Calculated properties

We ran r²SCAN+U on LiPuO2(PO4) (P-1) and found that its average Bader volume of Li is 3.3 Å³, its average Bader volume of Pu is 14.8 Å³, its average Bader volume of P is 2.8 Å³ and its average Bader volume of O is 16.1 Å³.
We ran r²SCAN+rVV10 on BaMgAs2 (Fmm2) and found that its average Bader volume of Ba is 28.0 Å³, its average Bader volume of Mg is 6.5 Å³ and its average Bader volume of As is 36.8 Å³.
When LiAgPa2O6 (R3) is calculated with DFT (r2SCAN), the average Bader volume of Li is 3.5 Å³, the average Bader volume of Ag is 18.3 Å³, the average Bader volume of Pa is 15.7 Å³ and the average Bader volume of O is 14.5 Å³.
When K3Sr2BiO6 (C2/m) is calculated with DFT (r2SCAN), the average Bader volume of K is 19.6 Å³, the average Bader volume of Sr is 17.1 Å³, the average Bader volume of Bi is 13.5 Å³ and the average Bader volume of O is 16.8 Å³.
We ran r²SCAN+U on CdNiPuO6 (C2/c) and found that its average Bader volume of Cd is 14.2 Å³, its average Bader volume of Ni is 7.7 Å³, its average Bader volume of Pu is 13.1 Å³ and its average Bader volume of O is 13.0 Å³.
When Ta6MnSn2 (P-62m) is calculated with DFT (r2SCAN), the average Bader volume of Ta is 17.2 Å³, the average Bader volume of Mn is 14.7 Å³ and the average Bader volume of Sn is 22.1 Å³.
When SrPtAuIn2 (P4/nmm) is calculated with DFT (r2SCAN), the average Bader volume of Sr is 20.1 Å³, the average Bader volume of Pt is 30.8 Å³, the average Bader volume of Au is 27.8 Å³ and the average Bader volume of In is 21.4 Å³.
We ran DFT (r2SCAN) on Y3PtGa3Si2 (P-62m) and found that its average Bader volume of Y is 15.5 Å³, its average Bader volume of Pt is 24.9 Å³, its average Bader volume of Ga is 17.4 Å³ and its average Bader volume of Si is 25.0 Å³.
When ZrNiRhPt (Pmmm) is calculated with DFT (r2SCAN), the average Bader volume of Zr is 11.7 Å³, the average Bader volume of Ni is 12.2 Å³, the average Bader volume of Rh is 16.5 Å³ and the average Bader volume of Pt is 19.0 Å³.
When Sc5Ga2Ge2 (Cmce) is calculated with DFT (r2SCAN), the average Bader volume of Sc is 12.3 Å³, the average Bader volume of Ga is 28.2 Å³ and the average Bader volume of Ge is 32.1 Å³.
We ran r²SCAN+rVV10 on C14H18ClCuN4S2 (P-1) and found that its average Bader volume of N is 15.1 Å³, its average Bader volume of H is 5.6 Å³, its average Bader volume of Cu is 14.3 Å³, its average Bader volume of C is 10.2 Å³, its average Bader volume of S is 28.2 Å³ and its average Bader volume of Cl is 31.6 Å³.
We ran DFT (r2SCAN) on double perovskite NaLa2IrO6 and found that its average Bader volume of Na is 7.0 Å³, its average Bader volume of La is 18.2 Å³, its average Bader volume of Ir is 11.1 Å³ and its average Bader volume of O is 13.2 Å³.